Computed values

t-zirconium oxide, Co<sub>Zr</sub> | r²SCAN (remark: this charge state isn't settled) | local moment on the Co atom (charge +4, in its PAW sphere): 2.22 μB | local moment on the Co atom (charge +3, in its PAW sphere): 0.96 μB | local moment on the Co atom (charge 0, in its PAW sphere): 3.22 μB | local moment on the Co atom (charge -1, in its PAW sphere): 3.05 μB | local moment on the Co atom (charge -2, in its PAW sphere): 2.68 μB